silver cadmium iodide Ag2CdI4 (I-42m) | hybrid DFT (HSE06) | heat of formation: -0.63 eV atom⁻¹
CuGaSe2 (P3m1) | DFT (LDA) | heat of formation: -0.38 eV atom⁻¹; vs expt.: CuGaSe2 (I-42d): formation enthalpy = -316.6 kJ/mol
Hf2N2O (I4/mmm) | hybrid DFT (HSE06) | heat of formation: -2.30 eV atom⁻¹
barium hafnium platinum oxide Ba2HfPtO6 (Fm-3m) | DFT-PBEsol | heat of formation: -2.60 eV atom⁻¹
Ga3AsSe3Te3 (R3m) | rVV10 | heat of formation: -0.21 eV atom⁻¹
Cu2HgGeTe2SSe (Cm) | hybrid DFT (HSE06) (remark: doubtful: it includes the strain energy of another functional's geometry) | heat of formation: -0.27 eV atom⁻¹
In2SbPS6 (Pmn2_1) | PBEsol+D3 (remark: doubtful: it includes the strain energy of another functional's geometry) | heat of formation: -0.51 eV atom⁻¹
zirconium titanium vanadium oxide ZrTiVO (Immm) | DFT-PBEsol | heat of formation: -1.32 eV atom⁻¹
V4PdZn (P4/mmm) | PET-OMat-S (machine-learned potential) | heat of formation: -0.06 eV atom⁻¹
strontium calcium magnesium antimonide SrCa2Mg6Sb6 (P-31m) | BLYP | heat of formation: -0.86 eV atom⁻¹
SrMgTaPt2 intermetallic (I-4m2) | hybrid DFT (HSE06) | heat of formation: -0.61 eV atom⁻¹
titanium tin sulfide TiSnS4 (P222_1) | DFT (r2SCAN) | heat of formation: -0.85 eV atom⁻¹
Mo2IrNi (I4/mmm) | optPBE-vdW | heat of formation: -0.14 eV atom⁻¹
AuAsS (Pnma) | DFT (r2SCAN) | heat of formation: 0.01 eV atom⁻¹
Cd2SiGeP2Bi2 (C2) | hybrid DFT (HSE06) | heat of formation: 0.05 eV atom⁻¹
lithium strontium gold oxide LiSr2AuO4 (P4/mmm) | DFT-PBEsol | heat of formation: -1.97 eV atom⁻¹